Calculated properties

crystal  system  functional  remark  result
gas-phase reaction LaCl2(NiPr2) → LaCl2 + NiPr2  -  a collision-limit estimate on CCSD(T)//PBE0-D3(BJ)  not checked against measurements  log10 of an upper bound on the high-pressure rate constant in s⁻¹ (200 °C) -21.9; log10 of an upper bound on the high-pressure rate constant in s⁻¹ (300 °C) -14.6; log10 of an upper bound on the high-pressure rate constant in s⁻¹ (400 °C) -9.5
gas-phase oxidative addition of HCl to Pt(PF₃)₃ to form PtHCl(PF₃)₃  -  r²SCAN-D4//ωB97X-D3(BJ)  the same calculation in ωB97M-V missed its lab check on transition metals' reaction enthalpies; the path may end in a higher isomer of the product  reaction enthalpy at 298 K -33.0 kJ/mol
clean (100) surface of TiN  reaction [C5H7O2]* + WCl5 → Cl* + [C5H7O2]WCl4* at a full inhibitor layer of acetylacetone (enol) (bound by Hacac → C5H7O2* + ½ H2; 3.4 per nm²), simulation cell cross-section 1.78 nm²  r²SCAN+rVV10  not checked against measurements  transition-state energy (relative to the separated reactants) 0.26 eV
free-standing HfO₂ slab (parent phase: polar orthorhombic Pca21, orientation: (111), cation layers: 2)  polar axis ∥ c, bare, relaxed in-plane cell, as-cut areas, +/− faces defined by as-cut P  r²SCAN on r²SCAN+rVV10 geometries  not checked against measurements  energy of the crystal that it was cut from relative to the bulk monoclinic (P21/c) phase 61.7 meV per cation